Calculated properties

Calculations on the (101) surface of Bi2NiO6 (P42/mnm) with r2SCAN+U+rVV10 (remark: may be polar) yield a surface energy of 1.33 J/m². Calculations on a (100)-oriented surface of tetragonal RuAl3 (P42/mnm) with r2SCAN+rVV10 yield a surface energy of 2.01 J/m². Calculations on a (001)-oriented surface of monoclinic Bi23AuTe24Se24 (Cm) with r2SCAN+rVV10 yield a surface energy of 0.38 J/m². With r2SCAN, we obtain for a (11-21)-oriented surface of trigonal Mg5NbRh6 (P-3m1) a surface energy of 1.95 J/m².